{"formula": "monoclinic Pb2Mg2S3Se", "sg": "Pm, monoclinic", "case": "neutral interstitial Cu (Cu_i), 32-atom host supercell, chemical potentials taken from the elemental phases", "xc": "DFT (PBEsol)", "formation energy [eV]": 1.66}
{"formula": "orthorhombic AlGaNAs", "sg": "P2221, orthorhombic", "case": "neutral Al vacancy (VAl), 32-atom host supercell, chemical potentials taken from the elemental phases", "xc": "DFT (r2SCAN)", "formation energy [eV]": 2.63}
{"formula": "trigonal Sn2CoTa6", "sg": "P31m, trigonal", "case": "neutral interstitial H (H_i), 27-atom host supercell, chemical potentials taken from the elemental phases", "xc": "DFT (PBEsol)", "formation energy [eV]": -0.21}
{"formula": "trigonal Ru3Mn8Nb", "sg": "P3m1, trigonal", "case": "neutral Ru vacancy (VRu) (next to 12 Mn, 3 Nb and 1 Ru), 36-atom host supercell, chemical potentials taken from the elemental phases", "xc": "DFT (r2SCAN)", "formation energy [eV]": 3.62}
{"formula": "tetragonal BiInMg14", "sg": "P4/mmm, tetragonal", "case": "neutral Mg self-interstitial (Mg_i), 32-atom host supercell, chemical potentials taken from the elemental phases", "xc": "DFT (LDA)", "remark": "doubtful: it includes the strain energy of another functional's geometry", "formation energy [eV]": 1.73}
{"formula": "TiPtSe3Te", "sg": "P3m1", "case": "neutral H interstitial, 24-atom cell, from the pure elements", "xc": "r2SCAN+D3(BJ)", "formation energy [eV]": 0.84}
{"formula": "orthorhombic strontium pyroantimonate (Sr2Sb2O7)", "sg": "Imma, orthorhombic", "case": "neutral O vacancy (VO) (site 1 of 3), 44-atom host supercell, chemical potentials taken from the elemental phases", "xc": "r2SCAN+D4", "formation energy [eV]": 4.44}
{"formula": "tetragonal PtIr9W2", "sg": "P4/mmm, tetragonal", "case": "neutral Ir vacancy (VIr) (site 1 of 4), 48-atom host supercell, chemical potentials taken from the elemental phases", "xc": "hybrid DFT (HSE06)", "remark": "doubtful: it includes the strain energy of another functional's geometry", "formation energy [eV]": 2.51}
{"formula": "trigonal Nb4TaZrN6", "sg": "P3m1, trigonal", "case": "neutral antisite Ta on the Zr sublattice (TaZr), 48-atom host supercell, chemical potentials taken from the elemental phases", "xc": "DFT (r2SCAN)", "formation energy [eV]": 1.24}
{"formula": "tetragonal Ni12Y", "sg": "I4/mmm, tetragonal", "case": "neutral interstitial H (H_i), 26-atom host supercell, chemical potentials taken from the elemental phases", "xc": "SevenNet-l3i5 (machine-learned potential)", "formation energy [eV]": -0.27}
{"formula": "monoclinic TlNaK2I4", "sg": "P2/m, monoclinic", "case": "neutral interstitial O (O_i), 32-atom host supercell, chemical potentials taken from the elemental phases", "xc": "optB88-vdW", "remark": "doubtful: it includes the strain energy of another functional's geometry", "formation energy [eV]": 0.08}
{"formula": "orthorhombic Ba3SiO", "sg": "Imma, orthorhombic", "case": "neutral Si vacancy (VSi), 30-atom host supercell, chemical potentials taken from the elemental phases", "xc": "r2SCAN+rVV10", "formation energy [eV]": 2.42}
{"formula": "monoclinic Zn4CdS5", "sg": "Cm, monoclinic", "case": "neutral interstitial H (H_i), 30-atom host supercell, chemical potentials taken from the elemental phases", "xc": "DFT (r2SCAN)", "formation energy [eV]": 2.52}
{"formula": "monoclinic Au5Pd5Mg2", "sg": "C2/m, monoclinic", "case": "neutral Mg vacancy (VMg), 36-atom host supercell, chemical potentials taken from the elemental phases", "xc": "MACE-MPA-0 (machine-learned potential)", "formation energy [eV]": 2.71}
{"formula": "tetragonal Ru2La2GeSi", "sg": "P4mm, tetragonal", "case": "neutral Ru vacancy (VRu), 24-atom host supercell, chemical potentials taken from the elemental phases", "xc": "DFT (PBEsol)", "formation energy [eV]": 1.90}
{"formula": "monoclinic TiNb3Hf3C7", "sg": "Cm, monoclinic", "case": "neutral C vacancy (VC) (site 2 of 7), 42-atom host supercell, chemical potentials taken from the elemental phases", "xc": "SevenNet-l3i5 (machine-learned potential)", "formation energy [eV]": 0.14}